{"formula": "Mg2Ag3In", "sg": "P-3m1, trigonal", "xc": "r2SCAN", "formation energy from the elements [eV per atom]": -0.18}
{"formula": "Mg2Ag3Hg", "sg": "P-3m1, trigonal", "xc": "r2SCAN+SOC", "calculated energy gap [eV]": 0.00}